1. FeCo5Ga4 in P4/mmm: DFT-PBEsol electronic mean free path λ at T = 300 K weighted by contribution to the current 19 nm, transport spin polarization P (majority minus minority) 38 %
2. CoPd2 in I4/mmm: DFT-PBEsol electronic mean free path λ at T = 300 K weighted by contribution to the current 56 nm, transport spin polarization P (majority minus minority) 84 %
3. LuFe4B in P6/mmm: DFT-PBEsol electronic mean free path λ at T = 300 K weighted by contribution to the current 5.8 nm, transport spin polarization P (majority minus minority) 66 %
4. EuBe13 in Fm-3c: DFT-PBEsol electronic mean free path λ at T = 300 K weighted by contribution to the current 17 nm, transport spin polarization P (majority minus minority) -2 %
5. C38-type MnAlGe: DFT-PBEsol electronic mean free path λ at T = 300 K weighted by contribution to the current 10 nm, transport spin polarization P (majority minus minority) 90 %
6. MnCuSb in F-43m: DFT-PBEsol electronic mean free path λ at T = 300 K weighted by contribution to the current 7.7 nm, unsigned degree of spin polarization of the electric current 0.0 %
7. Fe15Pd in Pm-3m: DFT-PBEsol electronic mean free path λ at T = 300 K weighted by contribution to the current 7.8 nm, transport spin polarization P (majority minus minority) 56 %
8. FeRu4Al3 in P4/mmm: DFT-PBEsol electronic mean free path λ at T = 300 K weighted by contribution to the current 10 nm, unsigned degree of spin polarization of the electric current 0.0 %
9. Ruddlesden-Popper Sr2FeO4: DFT-PBEsol electronic mean free path λ at T = 300 K weighted by contribution to the current 5.4 nm, transport spin polarization P (majority minus minority) 34 %
10. Mn2GaAl in Pmmm: DFT-PBEsol electronic mean free path λ at T = 300 K weighted by contribution to the current 10 nm, unsigned degree of spin polarization of the electric current 0.0 %
11. Mn2FeGe3 in Cmmm: DFT-PBEsol electronic mean free path λ at T = 300 K weighted by contribution to the current 12 nm, transport spin polarization P (majority minus minority) 65 %
12. monoclinic Cr3Se4 in C2/m: DFT-PBEsol electronic mean free path λ at T = 300 K weighted by contribution to the current 5.3 nm, transport spin polarization P (majority minus minority) 6 %
13. Fe3Co4 in I4/mmm: DFT-PBEsol electronic mean free path λ at T = 300 K weighted by contribution to the current 63 nm, transport spin polarization P (majority minus minority) 96 %
14. FeCo4 in I4/m: DFT-PBEsol electronic mean free path λ at T = 300 K weighted by contribution to the current 44 nm, transport spin polarization P (majority minus minority) 96 %
15. MnCu3 in I4/mmm: DFT-PBEsol electronic mean free path λ at T = 300 K weighted by contribution to the current 34 nm, transport spin polarization P (majority minus minority) 77 %
16. orthorhombic MnCoSi in Pnma: DFT-PBEsol electronic mean free path λ at T = 300 K weighted by contribution to the current 5.8 nm, transport spin polarization P (majority minus minority) 72 %
17. Mn3PdN antiperovskite: DFT-PBEsol electronic mean free path λ at T = 300 K weighted by contribution to the current 2.5 nm, unsigned degree of spin polarization of the electric current 0.0 %
18. Ni4Pd5 in I4/mmm: DFT-PBEsol electronic mean free path λ at T = 300 K weighted by contribution to the current 36 nm, transport spin polarization P (majority minus minority) 77 %
19. LaFe4Al8 in I4/mmm: DFT-PBEsol electronic mean free path λ at T = 300 K weighted by contribution to the current 4.6 nm, unsigned degree of spin polarization of the electric current 0.0 %
20. VMnPd6 in P4/mmm: DFT-PBEsol electronic mean free path λ at T = 300 K weighted by contribution to the current 8.3 nm, unsigned degree of spin polarization of the electric current 0.0 %
21. Fe5SiB2 in I4/mcm: DFT-PBEsol electronic mean free path λ at T = 300 K weighted by contribution to the current 2.5 nm, transport spin polarization P (majority minus minority) 23 %
22. La9In3N2 in P-3m1: DFT-PBEsol electronic mean free path λ at T = 300 K weighted by contribution to the current 4.3 nm, transport spin polarization P (majority minus minority) -3 %
23. PuBi in Fm-3m: DFT-PBEsol electronic mean free path λ at T = 300 K weighted by contribution to the current 3.6 nm, unsigned degree of spin polarization of the electric current 0.0 %
24. CoPd2Pt5 in I4/mmm: DFT-PBEsol electronic mean free path λ at T = 300 K weighted by contribution to the current 3.5 nm, unsigned degree of spin polarization of the electric current 0.0 %
25. CrAs in P6_3/mmc: DFT-PBEsol electronic mean free path λ at T = 300 K weighted by contribution to the current 6.9 nm, unsigned degree of spin polarization of the electric current 0.0 %
26. LuFe2B2 in I4/mmm: DFT-PBEsol electronic mean free path λ at T = 300 K weighted by contribution to the current 4.7 nm, transport spin polarization P (majority minus minority) 52 %
27. MnCo3Ga4 in P4/mmm: DFT-PBEsol electronic mean free path λ at T = 300 K weighted by contribution to the current 22 nm, transport spin polarization P (majority minus minority) 40 %
28. hexagonal Fe3Ge: DFT-PBEsol electronic mean free path λ at T = 300 K weighted by contribution to the current 8.9 nm, transport spin polarization P (majority minus minority) 55 %
29. Mn3CrSe8 in R-3m: DFT-PBEsol electronic mean free path λ at T = 300 K weighted by contribution to the current 3.7 nm, transport spin polarization P (majority minus minority) -23 %
30. Co4Al3Si in P4/mmm: DFT-PBEsol electronic mean free path λ at T = 300 K weighted by contribution to the current 53 nm, transport spin polarization P (majority minus minority) -45 %
31. C15 ZrZn2 in Fd-3m: DFT-PBEsol electronic mean free path λ at T = 300 K weighted by contribution to the current 6.9 nm, transport spin polarization P (majority minus minority) 41 %
32. Ni3Cu in Pmmm: DFT-PBEsol electronic mean free path λ at T = 300 K weighted by contribution to the current 57 nm, transport spin polarization P (majority minus minority) 87 %